As measured, PbSe (Fm-3m) has a band gap of 0.26 eV (NaCl type, at L). DFT (LDA) gives rocksalt PbSe (Fm-3m, cubic) a theoretical band gap Eg of 0.00 eV.

DFT-r2SCAN gives tetragonal KLaRu2O6 (potassium lanthanum ruthenium oxide) (I-42m, tetragonal) a unit cell dimension a of 5.515 Å, a length of lattice vector c of 7.979 Å, a ρ of 6.515 g/cm^3, a mean nearest-neighbor separation of 2.101 Å, a minimum first-shell coordination distance d_min of Ru of 1.986 Å and a first-shell Ru bond distance (max.) of 1.995 Å.

PET-OMAD-S (machine-learned potential) gives tetragonal Cd2ZnS2Se (I-4m2, tetragonal) an E_f of -0.65 eV atom⁻¹.

DFT-PBEsol predicts that rhombohedral Li2SbNbO6 (R-3, rhombohedral) (-1% uniaxial strain along [11-20]) (remark: doubtful) has an electron effective mass m* of 0.73 mₑ.

revPBE gives CsPbCl2Br perovskite (P4/mmm, tetragonal) (-3% uniaxial strain along [100], other dimensions held) an electron effective mass m* of 0.21 mₑ.

DFT-PBE gives ScGaN2 (R3m) a ρ of 4.467 g/cm^3, a mean nearest-neighbor separation of 2.011 Å, a unit cell dimension a of 3.343 Å, a length of lattice vector c of 16.44 Å and a ⟨d⟩ from the Sc site to its 4 NNs of 2.082 Å.

PET-OMat-S (machine-learned potential) gives orthorhombic MnGeO4 (Cmmm, orthorhombic) (-1% biaxial strain in the (001) plane) an energy relative to the unstrained structure of 2.272 meV/atom and an average in-plane stress (σxx + σyy)/2 (tensile > 0) of -3.809 GPa.

PET-OMAD-S (machine-learned potential) predicts that wurtzite CdSe (P63mc, hexagonal) (-2.4% biaxial strain in the (0001) plane) has an energy relative to the unstrained structure of 8.237 meV/atom and an average in-plane stress (σxx + σyy)/2 (tensile > 0) of -2.003 GPa.

WC gives cubic Li2MgPb intermetallic (Fm-3m, cubic) (on the lattice of Li2CdPb) a density of states N(E) averaged over approximately EF ± 0.2 eV of 0.269 states/eV per atom and a mean magnitude of the group velocity on the Fermi surface of 8.335 10⁵ m/s.

optB88-vdW gives trigonal GeSi4C5 (P3m1, trigonal) (remark: doubtful: it includes the strain energy of another functional's geometry) an E_f of -0.12 eV atom⁻¹.

Experiment gives ZnS (phase not stated) a hole mass of 0.58 m_e. DFT-PBE gives 8H-ZnS a directionally averaged hole effective mass (harmonic mean) of 0.401 mₑ.

Stillinger-Weber (force field) predicts that monoclinic CdZnSeTe (Pm, monoclinic) (+1% biaxial strain in the (001) plane) has a V/N of 28.3 Å^3/atom.

DFT-r2SCAN gives Sr2Co2O5 (P4/mmm) (no spin) a density of states N(E) averaged over approximately EF ± 0.2 eV of 1.380 states/eV per atom and an E − E(FM start) of 905.8 meV per Co atom.

EAM (force field) gives hcp Ag (P63/mmc, hexagonal) (-1.5% biaxial strain in the (0001) plane) a lowest optical-branch frequency at the BZ center (negative for an imaginary mode) of 75.10 cm⁻¹.

vdW-DF-C09 gives CsCl-type LiAg (Pm-3m) (+2% uniaxial strain along [110], other dimensions held) (remark: without LO-TO splitting) a highest-frequency Γ mode without LO–TO splitting of 352 cm⁻¹.

PET-OMat-S+D3(BJ) (machine-learned potential) gives HfZr3SSe7 (P3m1) an E_f of -1.39 eV atom⁻¹.